Calculated properties

compound, symmetry, case, method, remark, result, experimental value
germanium phosphide, #84, -, r²SCAN, -, E_form 0.04 eV per atom, GeP (C2/m): formation enthalpy = -0.109 eV/atom (298.15 K)
GeSi₂, #166, -, r²SCAN, -, ρ 3.41 g/cm3; decomposition energy (negative if stable) 16 meV per atom; cohesive energy of the solid 4.39 eV per atom, -
CsVSe₂, #2, -, r²SCAN, -, compression modulus 14 GPa, -
MgIn₆As₄Se₄, #216, -, r²SCAN+rVV10, -, magnetic moment per atom 0.00 μB per atom, -
CoNi₂Ga₂Ge, #40, -, r²SCAN, -, E_form -0.30 eV per atom, -
V₇Fe₁₇Ga₄Al₄, #107, -, r²SCAN, -, maximum on-site magnetic moment 2.75 μ_B; saturation magnetisation μ_0M_s 0.00 T; magnitude of the spin polarization at the Fermi level 0.00 %, -
Na2Hf3S6, C2/m, -, r²SCAN, -, majority-minus-minority spin polarisation of the current 0.00 %; min. plasma freq. over all directions 1.01 eV; highest Drude plasma frequency along any direction 4.34 eV; product of bulk resistivity and electron mean free path 22.3 10⁻¹⁶ Ω m²; ρ × λ (best axis) 15.2 10⁻¹⁶ Ω m²; resistivity times electron mean free path along the axis where the product is largest 272.6 10⁻¹⁶ Ω m², -
Co3Mn7O11, P21, temperature: 300, Boltzmann equation in r²SCAN+U, without scattering by spins, "average κ_lat (r2SCAN+U, 300 K) 2.20 W/m-K; lattice thermal conductivity along the least conductive direction at 300 K (BTE, r2SCAN+U) 1.76 W/m-K; r2SCAN+U Boltzmann-transport phonon thermal conductivity anisotropy factor (highest/lowest direction) at T = 300 K 1.63", -
BeCdAs₄ (010) surface, #22, -, r²SCAN, may be polar, γ_surf 0.68 J/m², -
ordered In₀.₈Ga₀.₂P, #36, -, HSE06, -, magnetic moment per atom 0.00 μB per atom, -
TaVO4, I41md, -, r²SCAN+U+rVV10, -, maximum on-site magnetic moment 1.53 μ_B; saturation magnetisation μ_0M_s 0.35 T; energy change from FM to the most stable non-FM ordering 6 meV per magnetic atom, -
ordered MgSe₀.₅S₀.₅, #166, -, r²SCAN, -, ρ 3.48 g/cm3; decomposition energy (negative if stable) 19 meV per atom; cohesive energy of the solid 3.78 eV per atom, -
MgAl₂, #129, -, r²SCAN+rVV10, -, "principal plasma energy ratio ħω_p,mid/ħω_p,max 1; planar-surface α_s 11 %; daylight transmittance at a film thickness of 10 nm 10 %; localized surface plasmon resonance quality factor −ε_1/ε_2 at 633 nm 1.98; reflectance at 633 nm 89 %; 633 nm reflectivity contrast between light polarizations 2 points", -
LiCaTa₂O₄F, #188, -, r²SCAN, -, compression modulus 130 GPa, -
Tl2SnBr6, Fm-3m, -, "Meep, on r²SCAN with the gap of HSE06", -, wire-grid polarizer extinction ratio at 193 nm 33.8 dB; pass-axis transmittance of the wire grid at 193 nm 22 %, -
tetragonal yttrium oxyfluoride, -, -, "a photodiode's simulation (drift-diffusion, with HSE06's gap and AMSET on r²SCAN's bands)", "for evenly absorbed light, since the calculation absorbs none", photodiode 3 dB bandwidth 2.43 GHz; saturation current density J_sat 1505.6 A/cm², -